First-principles data

* gaseous CaF2, name: calcium difluoride: ωB97M-V//ωB97X-D3(BJ) cation relaxation energy (E_relaxed − E_neutral geometry) -1.07 eV, E(anion, optimized) − E(anion, neutral geometry) -0.17 eV
* gaseous IrH2, name: iridium dihydride: ωB97M-V//ωB97X-D3(BJ) cation relaxation energy (E_relaxed − E_neutral geometry) -0.18 eV
* gaseous La(iPrCp), name: (isopropylcyclopentadienyl)lanthanum: ωB97M-V//ωB97X-D3(BJ) (remark: a ground state's spin is unsure; spin-contaminated; not a one-electron transition, so may not be a spectrum's first strong band) cation relaxation energy (E_rearranged − E_neutral geometry) -0.20 eV
* gaseous PH(tBu), name: (tert-butyl)hydridophosphorus: ωB97M-V//ωB97X-D3(BJ) cation relaxation energy (E_rearranged − E_neutral geometry) -1.72 eV, E(anion, optimized) − E(anion, neutral geometry) -0.05 eV
* gaseous Mo(NH2), name: amidomolybdenum: ωB97M-V//ωB97X-D3(BJ) (remark: a structure keeps a stray imaginary mode) cation relaxation energy (E_relaxed − E_neutral geometry) -0.10 eV, E(anion, optimized) − E(anion, neutral geometry) -0.05 eV
* gaseous 4-CF3C6H4NH2, name: 4-(trifluoromethyl)aniline: ωB97M-V//ωB97X-D3(BJ) cation relaxation energy (E_relaxed − E_neutral geometry) -0.33 eV
* gaseous SiFClI, name: chlorofluoroiodosilyl radical: ωB97M-V//ωB97X-D3(BJ) cation relaxation energy (E_relaxed − E_neutral geometry) -1.17 eV, E(anion, optimized) − E(anion, neutral geometry) -1.00 eV
* gaseous NbOF3, name: trifluorooxoniobium: ωB97M-V//ωB97X-D3(BJ) cation relaxation energy (E_relaxed − E_neutral geometry) -0.96 eV, E(anion, optimized) − E(anion, neutral geometry) -1.02 eV
* gaseous SiHClBr, name: bromochlorosilyl radical: ωB97M-V//ωB97X-D3(BJ) cation relaxation energy (E_relaxed − E_neutral geometry) -1.11 eV, E(anion, optimized) − E(anion, neutral geometry) -0.89 eV
* gaseous InEt, name: ethylindium: ωB97M-V//ωB97X-D3(BJ) cation relaxation energy (E_relaxed − E_neutral geometry) -0.27 eV
* gaseous Ti(NH2)3, name: triamidotitanium: ωB97M-V//ωB97X-D3(BJ) cation relaxation energy (E_relaxed − E_neutral geometry) -0.28 eV
* gaseous GeH3(NHMe), name: (methylamino)germane: ωB97M-V//ωB97X-D3(BJ) cation relaxation energy (E_relaxed − E_neutral geometry) -0.65 eV
* gaseous TaBr2, name: tantalum dibromide: ωB97M-V//ωB97X-D3(BJ) (remark: a ground state's spin is unsure) cation relaxation energy (E_relaxed − E_neutral geometry) -0.39 eV, E(anion, optimized) − E(anion, neutral geometry) -0.02 eV
* gaseous SiHBr3, name: tribromosilane: ωB97M-V//ωB97X-D3(BJ) cation relaxation energy (E_relaxed − E_neutral geometry) -0.51 eV
* gaseous RuO2Br, name: bromodioxoruthenium: ωB97M-V//ωB97X-D3(BJ) (remark: a ground state's spin is unsure) cation relaxation energy (E_relaxed − E_neutral geometry) -0.01 eV
* gaseous Mo(CO)2(PMe3), name: dicarbonyl(trimethylphosphine)molybdenum: ωB97M-V//ωB97X-D3(BJ) cation relaxation energy (E_relaxed − E_neutral geometry) -0.39 eV, E(anion, optimized) − E(anion, neutral geometry) -0.03 eV